With DFT (r2SCAN), we obtain for NaLi2Zr3Rh3Sn3 (Imm2) an E_form of -0.72 eV/atom.
Calculations on rhombohedral Ba₂PdCuAl₆ (R3̄m) with OFR2 (remark: doubtful: it includes the strain energy of another functional's geometry) yield an E_form of -0.38 eV/atom.
Calculations on orthorhombic AgAuIn₂Bi₂ (F222) with MS0 yield an E_form of -0.03 eV/atom.
With DFT (LDA), we obtain for rhombohedral InGa₅Al₂P₈ (R3m) (remark: doubtful: it includes the strain energy of another functional's geometry) an E_form of -0.43 eV/atom.
With revTPSS, we obtain for W2Mo2Se5Te3 (P3m1) (remark: doubtful: it includes the strain energy of another functional's geometry) an E_form of -0.44 eV/atom.
Calculations on cubic Sc₂AgIn (Fm3̄m) with AM05 yield an E_form of -0.40 eV/atom.
With DFT (r2SCAN), we obtain for In4AlAs2P3 (Imm2) an E_form of -0.43 eV/atom.
With PET-OMat-S (machine-learned potential), we obtain for monoclinic MnCrAlB₂ (C2/m) an E_form of -0.48 eV/atom.
With hybrid DFT (HSE06), we obtain for InAg6Al (P-6m2) (remark: doubtful: it includes the strain energy of another functional's geometry) an E_form of -0.05 eV/atom.
With DFT (r2SCAN), we obtain for tetragonal Pd₅AuCu₂ (I4/mmm) an E_form of -0.08 eV/atom.
Calculations on Cs2TeO4 (I4/mmm) with DFT (LDA) (remark: doubtful: it includes the strain energy of another functional's geometry) yield an E_form of -1.68 eV/atom.
Calculations on rhombohedral V₂IrC (R3̄m) with RPA@r2SCAN yield an E_form of -0.53 eV/atom.
With vdW-DF-C09, we obtain for tetragonal Ca₄La₂AlInO₂ (I4/mmm) an E_form of -1.55 eV/atom.
Calculations on monoclinic Y₂ScCuAg₂O₆ (C2) with DFT (PBEsol) yield an E_form of -2.32 eV/atom.
With mBEEF, we obtain for Lu2Pd2PBiO2 (P4mm) (remark: doubtful: it includes the strain energy of another functional's geometry) an E_form of -1.85 eV/atom.
With DFT (r2SCAN), we obtain for monoclinic HfZrTiSeS₅ (Cm) (remark: doubtful: it includes the strain energy of another functional's geometry) an E_form of -1.66 eV/atom.
Calculations on Ga3B2P5 (Imm2) with DFT (LDA) (remark: doubtful: it includes the strain energy of another functional's geometry) yield an E_form of -0.29 eV/atom.
Calculations on orthorhombic Sc₄In₂AsTe (Cmmm) with DFT (LDA) (remark: doubtful: it includes the strain energy of another functional's geometry) yield an E_form of -0.73 eV/atom.
With SevenNet-0 (machine-learned potential), we obtain for rhombohedral VRuCoSi₃ (R3m) an E_form of -0.35 eV/atom.
With hybrid DFT (HSE06), we obtain for monoclinic Y₆NiPdAg₄ (C2/m) an E_form of -0.44 eV/atom.
Calculations on Ni2SnSb (P-6m2) with hybrid DFT (HSE06) yield an E_form of -0.34 eV/atom.
Calculations on rhombohedral La₃N₂ (R3̄m) with r2SCAN+D3(BJ) yield an E_form of -1.28 eV/atom.
With hybrid DFT (HSE06), we obtain for orthorhombic Mo₂VSi₃ (Amm2) an E_form of -0.30 eV/atom.
Calculations on hexagonal Nb₄CuGaC₂ (P6̄m2) with rMS-RPBEl (remark: doubtful: it includes the strain energy of another functional's geometry) yield an E_form of -0.43 eV/atom.
With DFT (PBEsol), we obtain for tetragonal HfScAg₈ (P4/m) an E_form of -0.16 eV/atom.
With rev-vdW-DF2, we obtain for tetragonal Sc₄Nb₄Sn₃Ge (I4mm) (remark: doubtful: it includes the strain energy of another functional's geometry) an E_form of -0.43 eV/atom.
With DFT (r2SCAN), we obtain for tetragonal NaMg₂GaO₄ (I4̄2m) an E_form of -2.42 eV/atom.
With hybrid DFT (HSE06), we obtain for monoclinic Zn₃SiGe₂P₆ (C2) an E_form of -0.27 eV/atom.
Calculations on CaSn2O5 (C2/c) with MS1 yield an E_form of -2.03 eV/atom.
Calculations on rhombohedral Al₅B₂P₂As₅ (R3m) with mBEEF (remark: doubtful: it includes the strain energy of another functional's geometry) yield an E_form of -0.35 eV/atom.
With rVV10, we obtain for monoclinic Pt₂Br₅ClI₂ (Cm) an E_form of -0.57 eV/atom.
Calculations on stannite Ag₂ZnSiS₄ with r2SCAN+D3(BJ)-ATM+SOC yield an E_form of -0.63 eV/atom.